{"compound": "Zr-substituted HfO2 (monoclinic, P21/c) with a Zr cation fraction of 25%", "system": "σ = 0, single SQS configuration, Hf24Zr8O64", "method": "HSE06", "shortest axis of the pseudocubic unit cell [Å]": 5.133, "intermediate pseudocubic lattice constant [Å]": 5.180, "longest pseudocubic axis [Å]": 5.307}
{"compound": "monoclinic (P21/c) HfO2 with Lu on 3.12% of the cation sites and Nb on 3.12% of the cation sites", "system": "stress-free, one quasi-random Hf30LuNbO64 cell", "method": "r2SCAN+rVV10", "remark": "not checked against measurements", "shortest axis of the pseudocubic unit cell [Å]": 5.091, "intermediate pseudocubic lattice constant [Å]": 5.186, "longest pseudocubic axis [Å]": 5.260}
{"compound": "vacancy-compensated Ga-doped Hf0.5Zr0.5O2 (monoclinic, P21/c) with 6.25% Ga on cation sites and 1.56% vacancies on O sites", "system": "on a (001) polar-phase template at +2% epitaxial strain, in its own energetically favored orientation, one Hf15Zr15Ga2O63 quasirandom configuration", "method": "LDA", "remark": "not checked against measurements", "shortest axis of the pseudocubic unit cell [Å]": 5.078, "intermediate pseudocubic lattice constant [Å]": 5.085, "longest pseudocubic axis [Å]": 5.289}
{"compound": "tetragonal (P42/nmc) HfO2 with Sc on 3.12% of the cation sites and Nb on 3.12% of the cation sites", "system": "stress-free, one quasi-random Hf30ScNbO64 cell", "method": "r2SCAN+rVV10", "remark": "not checked against measurements", "shortest axis of the pseudocubic unit cell [Å]": 5.044, "intermediate pseudocubic lattice constant [Å]": 5.045, "longest pseudocubic axis [Å]": 5.177}
{"compound": "vacancy-compensated Pb-doped Hf0.5Zr0.5O2 (monoclinic, P21/c) with 9.38% Pb on cation sites and 4.69% vacancies on O sites", "system": "σ = 0, single SQS configuration, Zr15Hf14Pb3O61", "method": "r2SCAN", "remark": "not checked against measurements", "shortest axis of the pseudocubic unit cell [Å]": 5.184, "intermediate pseudocubic lattice constant [Å]": 5.189, "longest pseudocubic axis [Å]": 5.358}
{"compound": "tetragonal (P42/nmc) ZrO2 with Ga on 6.25% of the cation sites and compensating vacancies on 1.56% of the O sites", "system": "stress-free, one quasi-random Zr30Ga2O63 cell", "method": "r2SCAN", "remark": "not checked against measurements", "shortest axis of the pseudocubic unit cell [Å]": 5.081, "intermediate pseudocubic lattice constant [Å]": 5.081, "longest pseudocubic axis [Å]": 5.216}
{"compound": "tetragonal (P42/nmc) Hf0.5Zr0.5O2 with Sr on 3.12% of the cation sites and compensating vacancies on 1.56% of the O sites", "system": "clamped to the polar phase's (111) plane at -1% biaxial strain, in its own lowest orientation, one quasi-random Zr16Hf15SrO63 cell", "method": "r2SCAN", "remark": "not checked against measurements; the tetragonal cell is distorted, and is tetragonal only on average", "shortest axis of the pseudocubic unit cell [Å]": 5.110, "intermediate pseudocubic lattice constant [Å]": 5.115, "longest pseudocubic axis [Å]": 5.187}
{"compound": "antipolar orthorhombic (Pbca) ZrO2 with Ga on 3.12% of the cation sites, Sc on 3.12% of the cation sites and compensating vacancies on 1.56% of the O sites", "system": "stress-free, one quasi-random Zr30GaScO63 cell", "method": "LDA", "remark": "not checked against measurements", "shortest axis of the pseudocubic unit cell [Å]": 4.982, "intermediate pseudocubic lattice constant [Å]": 5.032, "longest pseudocubic axis [Å]": 5.196}
{"compound": "tetragonal (P42/nmc) ZrO2 with Ge on 6.25% of the cation sites", "system": "clamped to the polar phase's (001) plane at +3% biaxial strain, in its own lowest orientation, one quasi-random Zr30Ge2O64 cell", "method": "r2SCAN+rVV10", "remark": "not checked against measurements; the tetragonal cell is distorted, and is tetragonal only on average", "shortest axis of the pseudocubic unit cell [Å]": 5.070, "intermediate pseudocubic lattice constant [Å]": 5.193, "longest pseudocubic axis [Å]": 5.455}
{"compound": "Hf0.5Zr0.5O2 in the orthorhombic Pbcn structure with 12.5% Al and 12.5% Ta substitution on the cation sublattice", "system": "σ = 0, single SQS configuration, Hf12Zr12Al4Ta4O64", "method": "r2SCAN+rVV10", "remark": "not checked against measurements", "shortest axis of the pseudocubic unit cell [Å]": 4.865, "intermediate pseudocubic lattice constant [Å]": 5.119, "longest pseudocubic axis [Å]": 5.622}
{"compound": "vacancy-compensated antipolar Pbca-Hf0.5Zr0.5O2 (6.25 cation% Gd, 3.12 cation% Ge, 1.56% of O sites vacant)", "system": "σ = 0, single SQS configuration, Zr15Hf14Gd2GeO63", "method": "r2SCAN+rVV10", "remark": "not checked against measurements", "shortest axis of the pseudocubic unit cell [Å]": 5.040, "intermediate pseudocubic lattice constant [Å]": 5.071, "longest pseudocubic axis [Å]": 5.250}
{"compound": "non-polar orthorhombic (Pbcn) HfO2 with Al on 6.25% of the cation sites and compensating vacancies on 1.56% of the O sites", "system": "clamped to the polar phase's (001) plane at -3% biaxial strain, in its own lowest orientation, one quasi-random Hf30Al2O63 cell", "method": "LDA", "remark": "not checked against measurements", "shortest axis of the pseudocubic unit cell [Å]": 4.810, "intermediate pseudocubic lattice constant [Å]": 5.012, "longest pseudocubic axis [Å]": 5.651}
{"compound": "ZrO2 in the tetragonal P42/nmc structure with Er replacing 6.25% of the cations, charge-balanced by vacancies on 1.56% of the O sites", "system": "on a (111) polar-phase template at 0% epitaxial strain, in its own energetically favored orientation, one Zr30Er2O63 quasirandom configuration", "method": "r2SCAN", "remark": "not checked against measurements", "shortest axis of the pseudocubic unit cell [Å]": 5.104, "intermediate pseudocubic lattice constant [Å]": 5.114, "longest pseudocubic axis [Å]": 5.221}
{"compound": "polar orthorhombic (Pca21) ZrO2 with Mg on 3.12% of the cation sites and compensating vacancies on 1.56% of the O sites", "system": "clamped to the polar phase's (001) plane at +1% biaxial strain, in its own lowest orientation, one quasi-random Zr31MgO63 cell", "method": "r2SCAN", "remark": "not checked against measurements", "shortest axis of the pseudocubic unit cell [Å]": 5.048, "intermediate pseudocubic lattice constant [Å]": 5.121, "longest pseudocubic axis [Å]": 5.330}
{"compound": "Si-substituted Hf0.5Zr0.5O2 (monoclinic, P21/c) with a Si cation fraction of 6.25%", "system": "on a (001) polar-phase template at -2% epitaxial strain, in its own energetically favored orientation, one Hf15Zr15Si2O64 quasirandom configuration", "method": "LDA", "remark": "not checked against measurements; the monoclinic phase is strongly distorted", "shortest axis of the pseudocubic unit cell [Å]": 4.880, "intermediate pseudocubic lattice constant [Å]": 5.122, "longest pseudocubic axis [Å]": 5.352}
{"compound": "monoclinic (P21/c) Hf0.5Zr0.5O2 with Mo on 12.5% of the cation sites and compensating vacancies on 6.25% of the cation sites", "system": "stress-free, one quasi-random Zr14Hf12Mo4O64 cell", "method": "LDA", "remark": "not checked against measurements", "shortest axis of the pseudocubic unit cell [Å]": 5.027, "intermediate pseudocubic lattice constant [Å]": 5.134, "longest pseudocubic axis [Å]": 5.234}
{"compound": "Pca2₁ HfO2 with 6.25% Si on the cation sites", "system": "on a (001) polar-phase template at -3% epitaxial strain, in its own energetically favored orientation, one Hf30Si2O64 quasirandom configuration", "method": "PBEsol", "remark": "not checked against measurements", "shortest axis of the pseudocubic unit cell [Å]": 4.838, "intermediate pseudocubic lattice constant [Å]": 5.107, "longest pseudocubic axis [Å]": 5.278}
{"compound": "non-polar orthorhombic HfO2 (space group Pbcn) doped with 9.38 cat.% Cd and charge-balanced by oxygen vacancies on 4.69% of oxygen sites", "system": "σ = 0, single SQS configuration, Hf29Cd3O61", "method": "r2SCAN+rVV10", "remark": "not checked against measurements", "shortest axis of the pseudocubic unit cell [Å]": 4.943, "intermediate pseudocubic lattice constant [Å]": 5.230, "longest pseudocubic axis [Å]": 5.677}
{"compound": "La+Nb co-substituted ZrO2 with the tetragonal P42/nmc structure (cation-site fractions: 3.12% La, 3.12% Nb)", "system": "σ = 0, single SQS configuration, Zr30LaNbO64", "method": "r2SCAN+rVV10", "remark": "not checked against measurements", "shortest axis of the pseudocubic unit cell [Å]": 5.095, "intermediate pseudocubic lattice constant [Å]": 5.102, "longest pseudocubic axis [Å]": 5.223}
{"compound": "vacancy-compensated antipolar Pbca-Hf0.5Zr0.5O2 (6.25 cation% Y, 3.12 cation% Ge, 1.56% of O sites vacant)", "system": "σ = 0, single SQS configuration, Zr15Hf14Y2GeO63", "method": "r2SCAN", "remark": "not checked against measurements", "shortest axis of the pseudocubic unit cell [Å]": 5.049, "intermediate pseudocubic lattice constant [Å]": 5.082, "longest pseudocubic axis [Å]": 5.256}
{"compound": "tetragonal HfO2 in P42/nmc with Mo at 6.25% of the cation sites and cation vacancies at 3.12% of the cation sites for charge neutrality", "system": "σ = 0, single SQS configuration, Hf29Mo2O64", "method": "HSE06", "remark": "not checked against measurements; the tetragonal cell is distorted, and is tetragonal only on average", "shortest axis of the pseudocubic unit cell [Å]": 5.056, "intermediate pseudocubic lattice constant [Å]": 5.085, "longest pseudocubic axis [Å]": 5.219}
{"compound": "vacancy-compensated Ho-doped Hf0.5Zr0.5O2 (monoclinic, P21/c) with 6.25% Ho on cation sites and 1.56% vacancies on O sites", "system": "σ = 0, single SQS configuration, Hf15Zr15Ho2O63", "method": "r2SCAN", "remark": "not checked against measurements", "shortest axis of the pseudocubic unit cell [Å]": 5.167, "intermediate pseudocubic lattice constant [Å]": 5.209, "longest pseudocubic axis [Å]": 5.336}
{"compound": "In+Ta co-substituted Hf0.5Zr0.5O2 with the tetragonal P42/nmc structure (cation-site fractions: 12.5% In, 12.5% Ta)", "system": "σ = 0, single SQS configuration, Hf12Zr12In4Ta4O64", "method": "r2SCAN", "remark": "not checked against measurements", "shortest axis of the pseudocubic unit cell [Å]": 5.071, "intermediate pseudocubic lattice constant [Å]": 5.095, "longest pseudocubic axis [Å]": 5.308}
{"compound": "substoichiometric antipolar Pbca Hf0.25Zr0.75O2 missing 3.12% of its oxygen atoms, with the vacancies uncompensated", "system": "σ = 0, single SQS configuration, Zr24Hf8O62", "method": "LDA", "remark": "not checked against measurements", "shortest axis of the pseudocubic unit cell [Å]": 4.978, "intermediate pseudocubic lattice constant [Å]": 5.001, "longest pseudocubic axis [Å]": 5.203}
{"compound": "lanthanum and vanadium co-doped ZrO2, monoclinic P21/c polymorph, 6.25% and 6.25% of cation sites respectively", "system": "σ = 0, single SQS configuration, Zr28La2V2O64", "method": "r2SCAN+rVV10", "remark": "not checked against measurements", "shortest axis of the pseudocubic unit cell [Å]": 5.158, "intermediate pseudocubic lattice constant [Å]": 5.189, "longest pseudocubic axis [Å]": 5.406}
{"compound": "aluminum and tantalum co-doped ZrO2, monoclinic P21/c polymorph, 6.25% and 6.25% of cation sites respectively", "system": "on a (001) polar-phase template at -2% epitaxial strain, in its own energetically favored orientation, one Zr28Al2Ta2O64 quasirandom configuration", "method": "r2SCAN+rVV10", "remark": "not checked against measurements", "shortest axis of the pseudocubic unit cell [Å]": 4.919, "intermediate pseudocubic lattice constant [Å]": 5.167, "longest pseudocubic axis [Å]": 5.340}
{"compound": "silicon-doped ZrO2, antipolar orthorhombic phase (Pbca), dopant concentration 6.25% of cation sites", "system": "on a (111) polar-phase template at +3% epitaxial strain, in its own energetically favored orientation, one Zr30Si2O64 quasirandom configuration", "method": "r2SCAN", "remark": "not checked against measurements", "shortest axis of the pseudocubic unit cell [Å]": 5.124, "intermediate pseudocubic lattice constant [Å]": 5.147, "longest pseudocubic axis [Å]": 5.305}
{"compound": "tetragonal (P42/nmc) Hf0.5Zr0.5O2 with Ge on 6.25% of the cation sites", "system": "stress-free, one quasi-random Hf15Zr15Ge2O64 cell", "method": "HSE06", "remark": "not checked against measurements; the tetragonal cell is distorted, and is tetragonal only on average", "shortest axis of the pseudocubic unit cell [Å]": 5.055, "intermediate pseudocubic lattice constant [Å]": 5.066, "longest pseudocubic axis [Å]": 5.211}
{"compound": "tetragonal (P42/nmc) ZrO2 with Ti on 6.25% of the cation sites", "system": "clamped to the polar phase's (111) plane at -2% biaxial strain, in its own lowest orientation, one quasi-random Zr30Ti2O64 cell", "method": "LDA", "remark": "not checked against measurements", "shortest axis of the pseudocubic unit cell [Å]": 5.009, "intermediate pseudocubic lattice constant [Å]": 5.015, "longest pseudocubic axis [Å]": 5.130}
{"compound": "antipolar orthorhombic (Pbca) Hf0.5Zr0.5O2 with Te on 12.5% of the cation sites", "system": "stress-free, one quasi-random Hf14Zr14Te4O64 cell", "method": "LDA", "remark": "not checked against measurements", "shortest axis of the pseudocubic unit cell [Å]": 5.006, "intermediate pseudocubic lattice constant [Å]": 5.051, "longest pseudocubic axis [Å]": 5.226}
{"compound": "Si-substituted HfO2 (monoclinic, P21/c) with a Si cation fraction of 9.38%", "system": "σ = 0, single SQS configuration, Hf29Si3O64", "method": "PBEsol", "remark": "not checked against measurements; the monoclinic phase is strongly distorted", "shortest axis of the pseudocubic unit cell [Å]": 5.056, "intermediate pseudocubic lattice constant [Å]": 5.084, "longest pseudocubic axis [Å]": 5.322}
{"compound": "vacancy-compensated Pb-doped HfO2 (monoclinic, P21/c) with 6.25% Pb on cation sites and 3.12% vacancies on O sites", "system": "σ = 0, single SQS configuration, Hf30Pb2O62", "method": "LDA", "remark": "not checked against measurements", "shortest axis of the pseudocubic unit cell [Å]": 5.053, "intermediate pseudocubic lattice constant [Å]": 5.137, "longest pseudocubic axis [Å]": 5.251}